- ordered Mg0.5Cd0.5Te in R3m, No. 160, under uniaxial strain of -3% in the [0001] direction: GGA-PBEsol strain-induced change in total energy 4.302 meV atom⁻¹, axial stress under uniaxial loading (tensile positive) -1.305 GPa
- MoN2 in P6_3/mmc, No. 194, under uniaxial strain of -1.2% in the [11-20] direction: r²SCAN mean atomic volume 9.4 A^3/atom